DFT results

According to PBE+D3(BJ), a neutral Hf-on-Nb antisite (site 1 of 2) in Hf2ZrNb2S10 [P1] (30-atom cell, from the pure elements) has a formation enthalpy of -1.49 eV.
At the MACE-MPA-0 (machine-learned potential) level, a neutral S vacancy (site 1 of 5) in Cu6SeS5 [P3m1] (36-atom cell, from the pure elements) shows a formation enthalpy of 1.29 eV.
According to r²SCAN, a neutral Nb vacancy (VNb) in tetragonal niobium phosphide [I4₁md] (P-rich limit, 36-atom supercell) (remark: doubtful) has a formation enthalpy of 2.48 eV.
According to MACE-MPA-0 (machine-learned potential), a neutral Ba vacancy (8-fold site) in Ba3GeO5 [I4/mcm] (36-atom cell, from the pure elements) has a formation enthalpy of 5.60 eV.
According to r²SCAN, neutral antisite Si on the Ti sublattice (SiTi) (site 3 of 3) in monoclinic NbTi₃Si₃Ge [Pm] (relative to the pure elements, supercell of 32 atoms) (remark: doubtful: it includes the strain energy of another functional's geometry) has a formation enthalpy of 1.70 eV.
At the AM05 level, neutral antisite S on the Sn sublattice (SSn) (next to 3 S and 3 Se) in rhombohedral ordered SnS₁.₂₅Se₀.₇₅ [R3m] (relative to the pure elements, supercell of 24 atoms) (remark: doubtful: it includes the strain energy of another functional's geometry) shows a formation enthalpy of 2.54 eV.
At the PBEsol+D3(BJ) level, neutral antisite Te on the Hg sublattice (TeHg) in orthorhombic CdHgSeTe [Pmm2] (relative to the pure elements, supercell of 32 atoms) (remark: doubtful: it includes the strain energy of another functional's geometry) shows a formation enthalpy of 1.78 eV.
At the PBE+D3(BJ) level, the neutral H interstitial (Hᵢ) in β-germanium nitride [P6₃/m] (N-rich limit, 28-atom supercell) (remark: doubtful: it includes the strain energy of another functional's geometry) shows a formation enthalpy of 1.35 eV.
At the GGA-PBEsol level, a neutral Al vacancy (VAl) in rhombohedral ScGa₂AlO₆ [R3] (relative to the pure elements, supercell of 40 atoms) shows a formation enthalpy of 12.09 eV.
According to GGA-PBEsol, the neutral Li interstitial (Liᵢ) in rhombohedral Na₃AuS₂ [R3̄c] (relative to the pure elements, supercell of 24 atoms) has a formation enthalpy of 0.65 eV.
At the PET-OMat-S (machine-learned potential) level, a neutral Cd vacancy (VCd) in trigonal ordered Mg₀.₅Cd₀.₅Te [P3m1] (relative to the pure elements, supercell of 36 atoms) shows a formation enthalpy of 2.33 eV.
According to PET-OMAD-S (machine-learned potential), neutral antisite Ta on the Nb sublattice (TaNb) in tetragonal ordered Ta₀.₅Nb₀.₅Te₄ [P422] (relative to the pure elements, supercell of 40 atoms) has a formation enthalpy of 0.40 eV.